DFT results

When a neutral In-on-Ga antisite defect (10-fold site) in rhombohedral Ag-In-Ga compound Ag6InGa8 [R-3] (30-atom cell, from the pure elements) is calculated with DFT (PBEsol), the formation energy E_f is 0.3 eV.
We ran DFT (PBEsol) on a neutral Hf-site vacancy (site 2 of 2) in tetragonal Ca-Hf-Pd compound CaHf3Pd12 [P4/mmm] (32-atom cell, from the pure elements) and found that its formation energy E_f is 5.6 eV.
When a neutral Cr vacancy (7-fold site) in HfCr3Ge2 [P63/mmc] (36-atom cell, from the pure elements) is calculated with DFT (PBEsol) (remark: doubtful), the formation energy E_f is 0.1 eV.
When a neutral Mg-site vacancy (next to 12 Mg) in hexagonal Mg-Nb-Bi compound Mg14NbBi [P-6m2] (48-atom cell, from the pure elements) is calculated with DFT-LDA (remark: doubtful: it includes the strain energy of another functional's geometry), the formation energy E_f is 0.6 eV.
When a neutral Zr-site vacancy (15-fold site) in orthorhombic zirconium zinc nitride (Zr3ZnN) [Cmcm] (30-atom cell, from the pure elements) is calculated with DFT-LDA (remark: doubtful: it includes the strain energy of another functional's geometry), the formation energy E_f is 4.1 eV.
We ran r2SCAN+SOC on a neutral As-site vacancy in orthorhombic magnesium ruthenium arsenide (MgRuAs) [Pnma] (24-atom cell, from the pure elements) (remark: doubtful: it includes the strain energy of another functional's geometry) and found that its formation energy E_f is 2.9 eV.
When a neutral Hg self-interstitial in orthorhombic cesium mercury indium telluride (CsHg2InTe4) [I222] (32-atom cell, from the pure elements) is calculated with r2SCAN meta-GGA, the formation energy E_f is 0.0 eV.
We ran r2SCAN meta-GGA on a neutral Ca vacancy in Ca2BiTaO6 [R-3] (30-atom cell, from the pure elements) and found that its formation energy E_f is 7.2 eV.
We ran r2SCAN meta-GGA on a neutral Zn-site vacancy (6-fold site) in rhombohedral magnesium zinc tungsten oxide (MgZn2WO6) [R3] (40-atom cell, from the pure elements) (remark: doubtful: it includes the strain energy of another functional's geometry) and found that its formation energy E_f is 5.4 eV.
We ran r2SCAN meta-GGA on a neutral N interstitial in monoclinic barium gold silver phosphide (Ba8Au2AgP) [P2/m] (24-atom cell, from the pure elements) (remark: doubtful: it includes the strain energy of another functional's geometry) and found that its formation energy E_f is -1.0 eV.
When a neutral Ni-on-Al antisite in UNi4Al [F-43m] (24-atom cell, from the pure elements) is calculated with AM05 (remark: doubtful: it includes the strain energy of another functional's geometry), the formation energy E_f is 0.1 eV.
We ran DFT-LDA on a neutral Ba vacancy in LiBa4Ta3O12 [Im-3m] (40-atom cell, from the pure elements) (remark: doubtful: it includes the strain energy of another functional's geometry) and found that its formation energy E_f is 9.5 eV.
When a neutral Y-on-In antisite defect (site 1 of 2) in rhombohedral potassium yttrium indium bromide (KYIn2Br6) [R3] (30-atom cell, from the pure elements) is calculated with MS0 (remark: doubtful: it includes the strain energy of another functional's geometry), the formation energy E_f is -0.2 eV.
We ran OFR2 on a neutral Zn-site vacancy (site 6 of 8) in monoclinic ordered ZnS0.125Se0.5Te0.375 [Pm] (32-atom cell, from the pure elements) (remark: doubtful: it includes the strain energy of another functional's geometry) and found that its formation energy E_f is 2.9 eV.
When a neutral Te-site vacancy (site 7 of 7) in rhombohedral cadmium zinc telluride (Cd6ZnTe7) [R3m] (42-atom cell, from the pure elements) is calculated with r2SCAN meta-GGA, the formation energy E_f is 2.9 eV.
When a neutral Y vacancy in YRh4CuGa2 [P4/mmm] (32-atom cell, from the pure elements) is calculated with DFT (PBEsol), the formation energy E_f is 3.9 eV.
When a neutral Se vacancy (site 2 of 3) in Pb7Se6Te [R-3m] (42-atom cell, from the pure elements) is calculated with PET-OMat-S (machine-learned potential), the formation energy E_f is 2.0 eV.
When a neutral Mo-on-Ag antisite defect in monoclinic Mo-Ag compound Mo7Ag [C2/m] (32-atom cell, Ag-rich) is calculated with r2SCAN meta-GGA, the formation energy E_f is -2.5 eV.
We ran DFT-LDA on a neutral B interstitial in cubic V-W compound VW [Pm-3m] (32-atom cell, W-rich) (remark: doubtful: it includes the strain energy of another functional's geometry) and found that its formation energy E_f is 0.5 eV.
When a neutral Ag interstitial in NaCl-type InAs (32-atom cell, In-rich) is calculated with r2SCAN meta-GGA, the formation energy E_f is 0.5 eV.
When a neutral Zn-on-Ba antisite defect in cubic barium zinc tungsten oxide (Ba2ZnWO6) [Fm-3m] (30-atom cell, from the pure elements) is calculated with r2SCAN meta-GGA, the formation energy E_f is 5.8 eV.
We ran mBEEF on a neutral H vacancy (site 2 of 2) in Li3RhH4 [Cmcm] (48-atom cell, from the pure elements) (remark: doubtful: it includes the strain energy of another functional's geometry) and found that its formation energy E_f is 1.5 eV.
When a neutral P-site vacancy in trigonal Y3PBi2 [P-3m1] (24-atom cell, from the pure elements) is calculated with DFT (PBEsol), the formation energy E_f is 3.9 eV.
We ran vdW-DF2 on a neutral In-on-Al antisite defect (next to 11 Al and 1 In) in tetragonal In-Al compound InAl8 [I4/mmm] (27-atom cell, Al-rich) and found that its formation energy E_f is -0.1 eV.